DFT results

Calculations on tetragonal Ta₂WMo (P4/mmm) with GGA-PBEsol yield an E_f of -0.1 eV per atom.